Calculated properties

r²SCAN+rVV10 predicts that Br5 I1 Rb6 in C2/m has a highest phonon frequency ω_max of 128 1/cm, a frequency of the uppermost LO branch as q → 0 of 128 1/cm, an average phonon frequency ⟨ω⟩ of 71 1/cm, a Debye temperature ΘD based on the mean phonon frequency ⟨ω⟩ of 137 K, a largest gap in the vibrational density of states (VDOS) of 0 1/cm and a phonon zero-point energy EZP of 13.3 meV per atom.
r²SCAN and HSE06 gives Gd5 La3 O12 in I212121 a strongest infrared line wavenumber of 320 1/cm, an integrated intensity of the strongest infrared absorption band of 2555 km/mol, an IR intensity summed over all modes of 17247 km/mol and a wavenumber of the highest-lying longitudinal polar phonon of 583 1/cm.